DFT results

Crystal, Symmetry, System, Method, Remark, Result
CoSi₂ (cobalt disilicide), Fm3̄m, "vacancy-mediated Rh diffusion, substitutional on the Co site, paired with V_Co", r²SCAN, not checked against measurements; an upper bound; activation energies built on it missed their lab check, "migration energy for three-dimensional diffusion 2.44 eV; highest saddle-point energy for solute jumps, relative to the most stable solute–vacancy pair 1.67 eV"
TaB₂ (tantalum diboride), P6/mmm, "vacancy-mediated Zn diffusion, substitutional on the Ta site, paired with V_Ta", PBEsol on r2SCAN geometries, not checked against measurements; an upper bound; activation energies built on it missed their lab check, "migration barrier within the (001) plane 5.57 eV; upper bound on the 3D migration barrier 7.95 eV; highest saddle-point energy for solute jumps, relative to the most stable solute–vacancy pair 0.09 eV"
MoN (molybdenum mononitride), Pnma, "vacancy-mediated Pt diffusion, Mo-site substitution plus Mo vacancy, b < c < a cell convention", optB86b-vdW on r2SCAN geometries, "not checked against measurements; the perfect host can distort, which makes this less sure; a structure wasn't relaxed in its final electronic state; activation energies built on it missed their lab check", activation energy for migration in the [010] direction 2.95 eV; upper limit of the migration energy within the (100) plane 3.11 eV; upper bound on the 3D migration barrier 3.19 eV
Ru2Al3, I4/mmm, "Si migration by the vacancy mechanism, starting from Si on Ru's site and a vacancy of Ru, whose lowest pair has Si moved to Al's site", optB86b-vdW on r2SCAN geometries, not checked against measurements; an upper bound; activation energies built on it missed their lab check, "migration barrier within the (001) plane 3.11 eV; highest saddle-point energy for solute jumps, relative to the most stable solute–vacancy pair 2.72 eV"